Simulation summary

| crystal | space group | system | method | remark | result |
|---|---|---|---|---|---|
| clean β-Si3N4(0001) surface | - | surface Si atom (bonded to 3 N, and to Cl of the adsorbate; 0.4 Å below the adsorbate-free surface's top heavy atom) beside intact adsorbed SiHCl3, coverage 0.67 per nm² | r²SCAN ΔSCF on r²SCAN+rVV10 geometries | its lab check passed, but had no case like this; the surface is metastable, as it has a lower form; at best metastable, as a reacted form is lower | Si 2p3/2 core-level binding energy (CLBE, from the surface's pre-adsorption vacuum level, aligned to one measured peak) 108.34 eV; XPS chemical shift of Si 2p3/2 from the substrate component 1.53 eV; initial-state contribution to the Si 2p3/2 core-level shift relative to the substrate peak 1.61 eV; Si 2p3/2 core-level shift from the substrate line (final-state part only) -0.08 eV |
| InGaAs2 | - | recoiling As atom, CuAu-ordered zinc blende structure, bonded to 2 Ga and 2 In, 144-atom cell at 0 K, kicked about 3° off [-1-1-1], 2° from pointing at a bonded neighbour, on a line that passes 0.1 Å from the In atom 2.6 Å ahead | r²SCAN molecular dynamics | not checked against measurements; from the kinematics of one head-on collision with a free atom | minimum hydrogen ion kinetic energy to reach the recoil threshold for any stable defect 218 eV; minimum helium ion kinetic energy to reach the recoil threshold for any stable defect 59.2 eV; minimum boron ion kinetic energy to reach the recoil threshold for any stable defect 25.9 eV; minimum fluorine ion kinetic energy to reach the recoil threshold for any stable defect 17.7 eV; minimum argon ion kinetic energy to reach the recoil threshold for any stable defect 12.6 eV; minimum arsenic ion kinetic energy to reach the recoil threshold for any stable defect 11.4 eV |
| the reaction Ni(Me-amd)2* → Ni(Me-amd)* + Me-amd* on Al/Ni-terminated NiAl(110) precovered with 7.3 CH3 per nm² | - | 1.64 nm² cell, Me-amd: N,N'-dimethylacetamidinate | RPBE//rev-vdW-DF2 | it binds differently on the clean surface; the top lies below the separated reactants or products | E_TS(covered) − E_TS(clean), both relative to the gas phase 2.97 eV |
| clean (0001) surface of ruthenium | - | band of the skeletal bend at CH bonded to two C and Ru (mixed with the skeletal bend at CH bonded to two C and two Ru; antisymmetric Ru-C stretch of CH bonded to two C and Ru; the 4th highest in wavenumber of 4 such; one mode per cell) at the reacting site after the step RuCp2 → C10H9Ru* + H* (RuCp2 dissociates at a C-H bond of a ring), 1.0 nm² cell | r²SCAN+rVV10 | such values missed their lab check in r2SCAN+rVV10; the product may have lower forms | harmonic frequency 568 cm^-1; ν̃_harm with H replaced by ²H 515 cm^-1 |
| α-cristobalite SiO2(101) with 4.9 single silanols per nm² | - | reaction O-H* + SnI4 → O-SnI3* + HI (first ligand exchange), 1.63 nm² cell | r²SCAN+rVV10 | - | outward dipole of the supercell after the reaction and removal of any gaseous by-product, minus that of the pre-reaction surface 0.18 e Å |
| the aqueous cleavage of the Si-H bond of SiH2(NH2)-H (a cluster model of hydrogen-rich nitride or polysilazane) by HF | - | 3 further explicit waters, etchant at 1 mol/L, associative path | LC-ωPBE-D3(BJ)/SMD//B3LYP-D4 | this method missed its lab check; the change with temperature is unreliable; probably overstates the barrier, as another protonated group would leave first | log10 of the Eyring rate constant per bond (s⁻¹) at 80 °C and 1 M etchant -2.4 |
| amorphous ZrO2/amorphous Al2O3 heterostructure | - | O vacancy (charge 0; 4.1 Å into the amorphous ZrO2 from the interface; nearest its centre are O at 1.7 Å, O at 2.1 Å and O at 2.1 Å) in a stack | PBEsol on HSE06 geometries | atoms' shifts narrowly missed their lab check; one small model of the interface; includes a wider rearrangement of the stack | initial-state Zr 3d binding energy shift due to the defect, for a single atom 3.5 Å from the defect centre -0.07 eV; initial-state Zr 3d binding energy shift due to the defect, for a single atom 3.6 Å from the defect centre 0.30 eV; initial-state O 1s binding energy shift due to the defect, for a single atom 3.7 Å from the defect centre 0.15 eV; initial-state O 1s binding energy shift due to the defect, for a single atom 3.8 Å from the defect centre -0.05 eV; initial-state Zr 3d binding energy shift due to the defect, for a single atom 3.8 Å from the defect centre 0.17 eV |
| cubic C | Fd-3m | Va_C–Al_C complex, net spin 2 μB at charge -1 and 1 μB at charge -2 | DD-r²SCAN | - | (-2/-1) double acceptor level above the valence band 2.94 eV; (-2/-1) double acceptor level below the conduction band 2.64 eV |
| the gas-phase protolysis MoHF5 + H2 → MoH2F4 + HF | - | - | PBE0-D3(BJ)//ωB97X-D3(BJ) | the same calculation in ωB97M-V missed its lab check on transition metals' reaction enthalpies; a species has a lower, rearranged form | enthalpy of reaction at 298 K 38.8 kJ/mol |
| third transition state in the aqueous cleavage of the Ge-Ge bond of GeH(OH)2-GeH3 (a cluster model of germanium) by water (helped by NH3) | - | 3 further explicit waters, etchant at 1 mol/L, associative path; at this point: H transfer | ωB97M-V/SMD//B3LYP-D4 | - | IAO charge on the central Ge atom 1.46 e; charge of the departing Ge atom in the intrinsic atomic orbital basis -0.10 e |
| amorphous In2O3 (a-In2O3) | - | O atom (bonded to 4 In at 2.09 to 2.30 Å), defect-free, quenched sample 5 | r²SCAN with semicore states | such values missed their lab check; a learned potential made the glass | ¹⁷O quadrupolar coupling constant C_Q 1.50 MHz |
| CH3N(CH3)CH2CH* → N(CH3)2* + CH2CH* on the Ni/Si-terminated NiSi(010) surface (b < a < c) | - | - | optB88-vdW//rev-vdW-DF2 | not checked against measurements | energy of reaction with all species adsorbed separately -0.39 eV |
| Sb2Te3 | - | recoiling Te atom, tetradymite structure, bonded to 3 Sb, 140-atom cell at 0 K, at r2SCAN+rVV10's lattice, kicked about 3° off the line of one of its bonds, towards that neighbour, 3° from pointing at a bonded neighbour, 53° from the c axis, on a line that passes 0.2 Å from the Sb atom 3.0 Å ahead, one trajectory after a recoil of 35.7 eV | r²SCAN molecular dynamics | - | PKA displacement magnitude Δr(t = 77.41 fs) 1.48 Å; PKA displacement magnitude Δr(t = 116.74 fs) 1.29 Å; PKA displacement magnitude Δr(t = 174.71 fs) 0.84 Å; PKA displacement magnitude Δr(t = 260.64 fs) 0.18 Å; PKA displacement magnitude Δr(t = 394.69 fs) 0.55 Å; PKA displacement magnitude Δr(t = 589.69 fs) 1.15 Å |
| HF-modified H:Si0.5Ge0.5(100)-(2×1) (3.3 added HF/nm², originally one H per dimer atom) | - | recoil ejection of H from the surface, kick along the outward normal to the H atom, which has 1 H-Ge bond to the surface and lies 1.79 Å below the highest atom, 1.22 nm² cell at 0 K | DFT (r2SCAN) | - | H–Ge distance (bond to the surface, before recoil) 1.53 Å; QTAIM charge of the kicked H atom prior to the kick -0.24 e |
| amorphous In-Ga-Zn oxide (In:Ga:Zn = 1:2:1) | - | O atom (bonded to 1 Ga and 3 Zn; 3.68 Å from the defect) at an O vacancy (charge +2; the missing O was bonded to 1 In, 2 Ga and 1 Zn; nearest metals In at 2.2 Å, Ga at 2.3 Å, Ga at 2.3 Å, Zn at 2.4 Å and Ga at 3.2 Å) | DFT (r2SCAN) | such values missed their lab check; a learned potential made the glass; includes a lasting rearrangement of the glass | ¹⁷O quadrupolar coupling constant C_Q -3.35 MHz; asymmetry η_Q of the quadrupole coupling tensor 0.52 |
| clean p(2×2)-reconstructed Si(100) surface with asymmetric (buckled) dimers after uptake of 3.4 S atoms/nm² | - | reaction 1/2 S2(g) → S(surface), 1.18 nm² cell | rev-vdW-DF2//r²SCAN+rVV10 | r2SCAN+rVV10 missed its lab check on metals; a rebuilt layer, which a real surface needn't reach | avg. reaction energy, zero to current coverage -2.34 eV; mean differential reaction energy over the coverage step from 1.7 per nm² to this coverage -2.35 eV |